Computed values

c-indium oxide, F–Ge defect pair (F_i–Ge_In), charge +1, spin 1/2, on the In site with 6 O at a mean 2.18 Å, about C1 symmetry, nucleus: In with 6 O at 2.10 to 2.37 Å, 2.37 Å from the atom with the most spin; PBEsol on HSE06 geometries (remark: a lower, rearranged state exists; the isotropic part lacks core polarization); Fermi contact hyperfine parameter a of ¹¹⁵In: -47.8 MHz; b(¹¹⁵In) (A∥ = a + 2b): -1.50 MHz
IGZO (P2/m), vacancy–Mg defect pair (VZn–MgZn), Ga and Zn ordered in rows, charge -1, spin 1/2, about C1 symmetry, nucleus: In with 6 O at 2.09 to 2.24 Å, 4.73 Å from the atom with the most spin; r2SCAN on HSE06 geometries (remark: this charge is never the stable one; the isotropic part lacks core polarization); Fermi contact hyperfine parameter a of ¹¹⁵In: -33.4 MHz; b(¹¹⁵In) (A∥ = a + 2b): 0.98 MHz